First-principles data

| Formula | Method | Remark | Dissociation energy at 0 K [eV] |
|---|---|---|---|
| the gas-phase dissociation SnF3 → SnF2 + F | CCSD(T)//ωB97X-D3(BJ) | not checked against measurements | 2.56 |
| CFClBr2 → CFBr2 + Cl (gas phase) | B2GP-PLYP-D3(BJ)//ωB97X-D3(BJ) | not checked against measurements | 3.09 |